hydroxylated monoclinic ZrO2(001) (7.5 nm⁻² bridging OH), etch step *Zr + *OH + HF(g) + H2O(g) → *Zr-F + H2O(g) + H2O(g) (HF turning OH into H2O, with H2O as the proton's relay), A_cell = 1.07 nm² | rev-vdW-DF2//r²SCAN+rVV10 (remark: not checked against measurements; the barrier may be largely the molecule's release from another site) | intrinsic activation barrier (referenced to the adsorbed reactants): 0.46 eV | TS energy relative to isolated reactants: -1.03 eV | energy barrier for the back reaction from the adsorbed product complex: 0.18 eV
the gas-phase ligand exchange WOCl4 + In(CH3)3 → WO(CH3)Cl3 + In(CH3)2Cl | transition-state theory with Eckart tunneling on PW6B95-D3(BJ)//ωB97X-D3(BJ) (remark: not checked against measurements; overstated, as the saddle lies below the reactants) | log₁₀ of the rate coefficient in cm³ molecule⁻¹ s⁻¹ at 100 °C in the high-pressure limit: -13.7 | log₁₀ of the rate coefficient in cm³ molecule⁻¹ s⁻¹ at 200 °C in the high-pressure limit: -14.2 | log₁₀ of the rate coefficient in cm³ molecule⁻¹ s⁻¹ at 300 °C in the high-pressure limit: -14.4 | log₁₀ of the rate coefficient in cm³ molecule⁻¹ s⁻¹ at 400 °C in the high-pressure limit: -14.6